Simulation summary

## MoO<sub>3</sub>, sheet, isotropic in-plane strain of +2.25%
HSE06@PBE results
electron affinity χ: 6.12 eV

## Zn<sub>2</sub>PBr, sheet, -1.5% uniaxial strain along the shortest lattice vector
DFT-PBEsol results
remark: doubtful
electron affinity χ: 4.01 eV